Calculated properties

Calculations on ordered HgSe$_{0.5}$Te$_{0.5}$ (P3m1) (-2.4% strain applied along the [11$\bar{2}$0] axis) with PET-OMAD-S (machine-learned potential) yield a volume of 31.5 Å^3/atom. Calculations on LuHf$_2$Zr (Pmm2) with WC yield a volume of 22.9 Å^3/atom.